Computed values

The (10-14) face of CrMo17N36 in R3m (without spin polarization) was studied in r²SCAN (remark: may be polar), where its surface energy σ equals 2.45 J/m^2.
V2O5 in C2/m was studied in r2SCAN+rVV10, where its bulk modulus B equals 78 GPa. Measurements on V2O5 (Pmmn) find a bulk modulus of 50 GPa.
Within the study of doping limits (r2SCAN, against HSE06's band edges), InAl2P3 in Cc is found to have an n-type Fermi-level limit below EC of -0.49 eV and a p-type doping limit relative to the valence band maximum of -0.10 eV.
The (10-11) face of KScS2 in R-3m was studied in r²SCAN, where its surface energy σ equals 0.55 J/m^2.